Computed values

Q: What does r²SCAN+U give for rhombohedral Ga2CrVO6 [No. 146]?
A: The Ga RMS displacement per axis at 0 K is 0.036 Å, the Cr RMS displacement per axis at 0 K is 0.035 Å, the V RMS displacement per axis at 0 K is 0.036 Å and the O RMS displacement per axis at 0 K is 0.051 Å.

Task: estimate the HSE06 with a spin-orbit shift result for PtSeS on PbI2.
Answer: calculated Eg(PbI2) 2.450 eV and calculated Eg(PtSeS) 2.111 eV

Q: What does DFT-r2SCAN give for the 193Ir Mössbauer spectrum of monoclinic La2Ir2Al [No. 15]?
A: The ΔEQ(Ir) is 6.24 mm/s, the electric field gradient Vzz at Ir is 36.3 ×10²¹ V/m² and the EFG asymmetry parameter η at the Ir site is 0.85.

Task: estimate the r²SCAN+rVV10 result for the P2_1/c Co2Al9(101)/R3m InSe(0001) interface (remark: this method failed a lab check: work of separation).
Answer: separation work 0.66 J m⁻²

Q: What does HSE06 + spin-orbit coupling give for holes in hexagonal Ca3(BO3)P [No. 194]?
A: The thermopower S with 1e+18 carriers/cm³ at 300 K is 769 uV/K, the thermopower S with 1e+19 carriers/cm³ at 300 K is 571 uV/K, the thermopower S with 1e+20 carriers/cm³ at 300 K is 376 uV/K and the thermopower S with 1e+21 carriers/cm³ at 300 K is 186 uV/K.

Task: estimate the r²SCAN with HSE06 band edges result for antisite O on the N sublattice in trigonal Sm2O2(CN2) [No. 164] (in the growth that favours it most).
Answer: formation energy in the +1 charge state with the Fermi level at the valence band maximum -0.57 eV

Task: estimate the DFT-r2SCAN result for La4Ir2Ge [I-42d].
Answer: electric field gradient Vzz at Ir -31.2 ×10²¹ V/m² and EFG asymmetry parameter η at the Ir site 0.23

Q: What does r²SCAN+rVV10 give for I-42d MgSiAs2(101) on I-42d ZnSnP2(101), fit 2 (remark: not checked against measurements)?
A: The valence-band edge of MgSiAs2 above that of ZnSnP2 is -0.20 eV and the conduction-band edge of MgSiAs2 above that of ZnSnP2 is -0.04 eV.